{"compound": "monoclinic AuCu3Ag10", "space_group": "Pm, no. 6", "method": "DFT (PBEsol)", "ΔEf [eV atom⁻¹]": 0.03}
{"compound": "Ti6Ru5Ir", "space_group": "Immm", "system": "(001) surface, 19.4 Å film", "method": "r2SCAN meta-GGA", "density of states N(E) averaged over approximately EF ± 0.2 eV [states/eV per atom]": 0.479}